First-principles data

Crystal  Symmetry  Case  Method  Remark  Result
Rh4SiAs3  Pm  (001) surface  the study of adsorption in HSE06+D4 (starting from r²SCAN's structures)  on one of two sides that nearly tie  E_ads(H) from HSE06+D4 -0.37 eV; E_ads(H) − E_ads(CO) (HSE06+D4) 0.88 eV
CaSiSr  Pnma  (0 1 0) slab  HSE06, as a correction to r²SCAN+rVV10  -  ionisation potential at the HSE06 level 3.18 eV; HSE06 electron affinity 2.35 eV
AgBe35O36  Cm  -  DFT (r2SCAN)  the magnetic order is undecided  maximum atomic magnetic moment μ_max 0.36 Bohr magnetons; volume magnetization μ_0M 0.02 T; energy change from FM to the most stable non-FM ordering 0.0 meV per magnetic atom
Cs2AgVS4  Fddd  -  DFT (r2SCAN)  -  formation energy from the elements -1.2 eV per atom
Ca3HfO9Si2  P21/c  -  DFT (r2SCAN)  -  calculated band gap 5.4 eV
Cd2MgTe3  Cc  -  r²SCAN+rVV10  -  crystallographic density D_x 5.12 g/cm3; ΔE vs. competing phases 2 meV per atom; E_coh 2.68 eV per atom
LuPt2Si  Pnma  (201) surface  DFT (r2SCAN)  -  workfunction 4.3 eV
ordered TiGe0.25Si0.75  P21/m  dilute As impurity  DFT (r2SCAN)  -  As solution energy E_sol -0.15 eV; enthalpy of solution of As at saturation 0.65 eV; volume change per As solute atom -0.3 Å^3